{"compound": "PdPt5", "space_group": "C2/m, #12", "system": "uniaxially strained by -1.5% along [010]", "method": "EAM (force field)", "mean atomic volume [A^3/atom]": 15}
{"compound": "Cs2MnBr4", "space_group": "I4/mmm, #139", "method": "MACE-MPA-0 (machine-learned potential)", "remark": "not the ground state", "arithmetic mean of the Voigt and Reuss shear moduli [GPa]": 5.31, "Young's modulus E in the Hill approximation [GPa]": 12.68, "c11 [GPa]": 21.11, "c12 [GPa]": 4.24, "c13 [GPa]": 2.66, "c33 [GPa]": 7.96}